SrB₂O₄ (strontium metaborate) [Aea2, No. 41] by r2SCAN → calculated direct gap Eg^dir 5.72 eV